We ran r2SCAN with HSE06 band edges on a Cr-for-Cu substitution in CuAlGeS4 [I-4, no. 82] (remark: further charges may be stable) and found that its charge-state transition level (+1/0) referenced to the VBM is 1.40 eV, its charge-state transition level (+1/0) under the CBM is 1.58 eV, its charge-state transition level (0/−1) referenced to the VBM is 2.79 eV and its charge-state transition level (0/−1) under the CBM is 0.18 eV. We ran r²SCAN on a small hole polaron in orthorhombic scandium tungstate and found that its E_ST is 0.59 eV, its height of the level above the top of the valence band is 1.53 eV, its lattice distortion energy is 0.94 eV and its barrier height for site-to-site hopping is 0.25 eV.